Simulation summary

Formula & Space group & Method & Remark & Formation energy [eV/atom] \\
\hline
Pb2SnNbO6 & R3m & GGA-PBEsol & - & -1.72 \\
CoNi2Ga3 & P4/mmm & LDA & - & -0.37 \\
Al$_{5}$N$_{2}$As$_{3}$ & Imm2 & HSE & doubtful: it includes the strain energy of another functional's geometry & -0.70 \\
MnN & P-62m & RPA@PBEsol & doubtful: it includes the strain energy of another functional's geometry & -0.03 \\
CdCoOS & P4/nmm & WC & doubtful: it includes the strain energy of another functional's geometry & -0.51 \\
Fe$_{2}$RuCd$_{3}$ & P4/mmm & r²SCAN & - & 0.41 \\
ScZrTi$_{2}$P$_{2}$ & I4mm & rev-vdW-DF2 & doubtful: it includes the strain energy of another functional's geometry & -1.20 \\
beta-SrGeP$_{2}$O$_{8}$ & - & mBEEF & - & -2.65 \\
PdNi2AgIn2 & Cmmm & r²SCAN & - & -0.07 \\
RhCu$_{2}$Al$_{4}$ & Cmmm & OFR2 & - & -0.50 \\
KNaZn$_{2}$As$_{2}$ & P$\bar{3}$m1 & r²SCAN & - & -0.58 \\
Sr2Cu2InSi & P4mm & PET-OMat-S (machine-learned potential) & - & -0.25 \\
Nb$_{2}$Ru & P$\bar{3}$m1 & optB88-vdW & - & -0.24 \\
Ta$_{3}$B$_{4}$ & Immm & GAM & - & -1.05 \\
Rb2Ra2SO2 & C2/m & HSE & - & -1.67 \\
Pd$_{5}$InP & P4/mmm & GGA-PBEsol & - & -0.60 \\